* HCOOH(ads) → CHOH(ads) + O(ads) on MeCp-covered Ru(0001) (1.9 MeCp/nm²), 1.59 nm² cell: RPBE//rev-vdW-DF2 (remark: not checked against measurements; an adsorbed state may be short-lived) ΔE_rxn (species adsorbed separately) -0.16 eV